With r²SCAN, we obtain for Ti3VFe4 in #123 a V magnetic moment of -1.53 μB.
Calculations on MgMnPtO6 in P-31c with r²SCAN yield a Mn magnetic moment of 2.38 μB, a Pt magnetic moment of -0.27 μB and an O magnetic moment of -0.22 μB.
Calculations on TlMn3O8 in #12 with r2SCAN+U yield a Tl magnetic moment of -0.04 μB.
With r2SCAN+rVV10, we obtain for YNpCl6 in #5 a Np magnetic moment of 3.68 μB.